{"compound": "low-density a-InGaZnO4 (ρ = 5.53 g/cm³)", "system": "O atom (neighbours Ga at 1.90 Å (which has 4 O), Zn at 2.09 Å (4 O), In at 2.14 Å (4 O), In at 2.58 Å (6 O); 4.12 Å from the defect) at an O vacancy holding one H (charge 0; as H on metal; the missing O was bonded to 1 In, 1 Ga and 1 Zn; nearest metals Zn at 1.8 Å, In at 2.4 Å, Ga at 2.8 Å, In at 3.2 Å and Zn at 3.4 Å)", "method": "HSE06 on r2SCAN geometries", "remark": "a learned potential made the glass; it may ionize in a larger cell; this form is never the stable one in HSE06", "N_s↑ − N_s↓ in the atom's PAW sphere [electrons]": 0.008, "p-electron spin moment of the atom within its PAW sphere [electrons]": 0.044}
{"compound": "monoclinic HfO2", "space_group": "P21/c", "system": "Re on Hf's site, net spin 0 μB at charge +3 and 1 μB at charge +2", "method": "DD-r2SCAN", "offset ΔQ of the potential energy curve minima for charge states +3 and +2 [amu^½ Å]": 2.02, "maximum displacement of any atom between the q = +3 and q = +2 geometries [Å]": 0.13}
{"compound": "α-quartz SiO2", "space_group": "P3_221, no. 154", "system": "C atom occupying an O lattice site, net spin 1 μB at charge +1 and 2 μB at charge 0, in a metastable form at charge 0", "method": "DD-r2SCAN", "remark": "one charge is never the lowest (negative U)", "transition level ε(0/+) measured from the VBM [eV]": 6.45, "transition level ε(0/+) measured down from the CBM [eV]": 4.13}
{"compound": "(111)-oriented silicon in which every top surface atom carries one H atom", "system": "etch step (*Si)Si(OH)3 + H2O(g) + H2O(g) → *SiH + H2O(g) + Si(OH)4(g) (H2O breaking the last Si-Si back bond, with a second H2O as the proton's relay; once the site has reacted with 2 H2O), 1.15 nm² cell", "method": "rev-vdW-DF2//r2SCAN+rVV10", "remark": "r2SCAN+rVV10 missed its lab check on barriers", "activation barrier (from an intermediate) [eV]": 1.29, "ΔE‡ measured from the separated reactants [eV]": 0.18}
{"compound": "direct dissociation of CO* to adsorbed C and adsorbed O over Ru(10-15)", "method": "RPBE//rev-vdW-DF2", "forward barrier E_a,fwd, referenced to the adsorbed reactant [eV]": 0.93, "E_a,app (from the gas-phase reactant) [eV]": -0.49}